Crystal  Space group  System  Method  Remark  Calculated smallest direct gap [eV]  lab value
Sn2Ge2SSe3  Pm  at 3 GPa  LDA  -  0.693  -
LuGaO3  C2/m  -  r2SCAN  -  3.504  -
SnCdO2  No. 8  using the SnGeO2 cell parameters  rVV10  -  1.775  -
Ga4Te2SeS  No. 156  -  r2SCAN+D4  -  0.775  -
W2SeTe3  No. 164  -  HSE06  -  0.955  -
WSe3  P4/ncc  -3% biaxial strain in the (001) plane, other dimensions held  HSE06  doubtful: the step to a band edge, which was taken from another method's bands, may not hold here  0.560  -
In2Ga2AlAs5  Imm2  -  LDA  -  0.196  -
rock salt lead(II) telluride  -  -  PBEsol0  -  1.498  smallest direct gap = 0.32 eV (rocksalt, 300 K)